DFT results

When gaseous Ag(dmae) (name: (2-dimethylaminoethoxo)silver) is calculated with ωB97M-V//ωB97X-D3(BJ), the Ag 5s weight in the excess-electron MO of the rearranged anion is 75 %, the O 2p weight in the excess-electron MO of the rearranged anion is 8 %, the excess-electron orbital weight outside the occupied shells of the isolated atoms (rearranged anion) is 13 % and the RMS radius of the excess-electron orbital in the rearranged anion is 2.3 Å.